{"compound": "KNaCu2Br4", "space_group": "I222", "method": "hybrid DFT (HSE06)", "cell volume per atom [Å³ per atom]": 31.2}
{"compound": "Ti3Nb3Al2C4", "space_group": "P3m1", "method": "DFT (r2SCAN)", "ρ(300 K) [uOhm cm]": 37.5}
{"compound": "Ca2Pt3Zn", "space_group": "R-3m", "method": "PET-OMAD-S (machine-learned potential)", "cell volume per atom [Å³ per atom]": 18.0}
{"compound": "NaGeSb", "space_group": "P3m1", "method": "WC", "Voigt–Reuss–Hill shear modulus [GPa]": 17.96, "polycrystalline Young's modulus (Hill) [GPa]": 44.96, "elastic modulus C11 [GPa]": 73.70, "elastic modulus C12 [GPa]": 18.26, "elastic modulus C13 [GPa]": 15.90, "elastic modulus C33 [GPa]": 37.84}
{"compound": "ordered In0.5Ga0.5P0.25As0.75", "space_group": "P3m1", "method": "hybrid DFT (HSE06)", "ΔH_f [eV per atom]": -0.36}
{"compound": "Co3PdGeSi3", "space_group": "R3", "method": "mBEEF", "electronic DOS in a window of about ±0.2 eV centered on the Fermi energy [states/eV per atom]": 0.425}
{"compound": "SrGa6", "space_group": "P4/mmm", "method": "PET-MAD-S 1.6 (machine-learned potential)", "Voigt–Reuss–Hill shear modulus [GPa]": 27.73, "polycrystalline Young's modulus (Hill) [GPa]": 70.95, "elastic modulus C11 [GPa]": 90.17, "elastic modulus C12 [GPa]": 22.90, "elastic modulus C13 [GPa]": 30.89, "elastic modulus C33 [GPa]": 147.2}
{"compound": "SrSnSO6", "space_group": "P312", "method": "vdW-DF2", "calculated bandgap [eV]": 2.08}
{"compound": "NbSi4C5", "space_group": "I-4", "method": "vdW-DF3-opt1", "ΔH_f [eV per atom]": -0.01}
{"compound": "Ta2Se3", "space_group": "P21/m", "system": "(010) in-plane biaxial strain of -1%", "method": "DFT (r2SCAN)", "cell volume per atom [Å³ per atom]": 20.1}
{"compound": "K3SbSe3", "space_group": "R3m", "method": "MS2", "calculated minimum direct band gap [eV]": 2.324}
{"compound": "anti-ThCr2Si2-type Gd2BiO2", "method": "MACE-MPA-0 (machine-learned potential)", "lowest Γ-point phonon frequency excluding acoustic modes (imaginary reported as negative) [cm-1]": 49.77}
{"compound": "Rb2PbCd2S4", "space_group": "C2/m", "method": "DFT (PBEsol)", "polycrystalline shear wave velocity [km/s]": 1.744, "elastic-constant Debye temperature T_D [K]": 191.4}
{"compound": "RbCsS", "space_group": "F-43m", "method": "DFT (PBEsol)", "static dielectric constant ε_0": 6.9}
{"compound": "half-Heusler LuNiSb", "space_group": "F-43m", "method": "MGGAC", "calculated minimum direct band gap [eV]": 1.281}
{"compound": "Na2Pd3Se4", "space_group": "Fmmm", "method": "hybrid DFT (HSE06)", "density ρ [g/cm^3]": 5.386, "mean nearest-neighbor separation [Å]": 2.618, "lattice parameter a [Å]": 5.998, "unit cell dimension b [Å]": 11.44, "c-axis lattice parameter [Å]": 12.24, "Na-site bond length averaged over the 17 nearest neighbours [Å]": 3.621}
{"compound": "BaCa2I4Br2", "space_group": "C2", "method": "DFT (PBEsol)", "cell volume per atom [Å³ per atom]": 40.9}
{"compound": "CsKSbF6", "space_group": "P3m1", "system": "at the lattice parameters of CsKBiF6", "method": "DFT (LDA)", "remark": "doubtful: it relaxed to a cell whose proportions differ from the given one's by over 8%", "electronic DOS in a window of about ±0.2 eV centered on the Fermi energy [states/eV per atom]": 0.452}
{"compound": "Cs2Ag3H5", "space_group": "C2/m", "method": "optB88-vdW", "directional harmonic mean hole mass ⟨1/m_h*⟩⁻¹ [m0]": 1.266}
{"compound": "Rb3WO3F3", "space_group": "R3", "method": "hybrid DFT (HSE06)", "calculated bandgap [eV]": 6.13}
{"compound": "KNaCdTe2", "space_group": "I-4m2", "method": "DFT (PBEsol)", "remark": "doubtful", "average ε_∞": 6.562, "directionally averaged long-wavelength refractive index": 2.562}
{"compound": "GeSn4C", "space_group": "Cm", "method": "DFT (r2SCAN)", "remark": "without LO-TO splitting", "highest Γ-point phonon frequency [cm-1]": 595}
{"compound": "MgAgZn2", "space_group": "I4/mmm", "method": "BEEF-vdW", "remark": "without LO-TO splitting", "highest Γ-point phonon frequency [cm-1]": 224}
{"compound": "Li3Hg2In3Te8", "space_group": "P-4", "method": "SCAN+rVV10", "remark": "doubtful: it includes the strain energy of another functional's geometry", "ΔH_f [eV per atom]": -0.55}